Compound; Space group; Functional; Net moment [μB/atom]
CdO; F-43m; r2SCAN+rVV10; 0.00
Mn3TaN4; P-43m; r²SCAN; 0.50
ZrMn2Ga2; I4/mmm; r²SCAN; 0.00
SrCaAu2As2; P63/mmc; r²SCAN; 0.00